First-principles data

compound; space group; case; functional; remark; result
PdCo4; Cmcm; -1.5% uniaxial strain along [100]; DFT-PBE; -; atomic volume 11.8 A^3/atom
MgCdSSe; P3m1; +1% uniaxial strain along [1-100]; DFT-HSE06; -; calculated VBM–CBM gap 2.14 eV
zinc-blende AlAs; F-43m; -4.5% biaxial strain in the (001) plane; DFT-PBE; -; "energy difference ΔE with respect to the unstrained lattice 35.09 meV per atom; mean in-plane stress σ∥ (positive = tensile) -5.556 GPa"
ZrK2O3; Pnma; -; DFT (LDA); -; calculated VBM–CBM gap 3.63 eV
Ni2GeSi; Pmc21; +3% biaxial strain in the (001) plane, other dimensions held; SevenNet-l3i5 (machine-learned potential); -; "energy difference ΔE with respect to the unstrained lattice 21.57 meV per atom; mean in-plane stress σ∥ (positive = tensile) 8.320 GPa"
NbTaVC3; P3m1; -; PET-MAD-S 1.6 (machine-learned potential); -; atomic volume 10.5 A^3/atom
PbGeSi10; Cm; -; DFT-PBE; -; formation energy 0.12 eV/atom
TaLi7O6; R3; +0.5% biaxial strain in the (0001) plane; DFT-r2SCAN; doubtful; electron effective mass m* 2.71 m_e